DFT results

monoclinic indium gallium zinc oxide [P2/m], pair made of an In vacancy and Hf on the In site (V_In–Hf_In), Ga and Zn ordered in rows, charge -1, spin 1/2, on the In site with 6 O at a mean 2.19 Å and the In site with 6 O at a mean 2.19 Å, about C1 symmetry, nucleus: In with 6 O at 2.13 to 2.21 Å, 5.06 Å from the atom with the most spin by PBEsol on HSE06 geometries (remark: the sign means little, as η is near 1) => CQ(¹¹⁵In) 146 MHz
c-diindium trioxide, Cu on the In site (Cu_In), charge +1, spin 3/2, on the In site with 6 O at a mean 2.18 Å, about C1 symmetry, nucleus: In with 6 O at 2.11 to 2.26 Å, 3.97 Å from the atom with the most spin by DD-PBE0 on HSE06 geometries (remark: the ground state is unsure) => CQ(¹¹⁵In) -134 MHz, Voronoi spin population of the atom -0.007 electrons